Calculated properties

PBEsol predicts that Hf(Ba) (6-fold site) in Ba₅Co₅O₁₄ (P3̄m1, no. 164) (sublattice concentration 1/5) has a net spin magnetic moment per cell of 9 Bohr magnetons and a highest spin magnetic moment among all atomic sites of 2.417 Bohr magnetons.

optB88-vdW predicts that V(N)× (site 4 of 7) in InGa₂Al₄N₇ (R3m, no. 160) (periodic cell with 42 atoms) has a net spin magnetic moment per cell of 1 Bohr magnetons and a highest spin magnetic moment among all atomic sites of 0.104 Bohr magnetons.

revPBE0 predicts that Sn(Cd)× in Cd₂SnBr₆ (C2/m, no. 12) (periodic cell with 36 atoms) has a calculated max. energy gap near E_F of 4.000 eV and a calculated E_gap (HOMO-LUMO) of 4.000 eV.

optB88-vdW predicts that HfTi₄C₅ (I4/mmm, no. 139) has a calculated bandgap of 0.00 eV.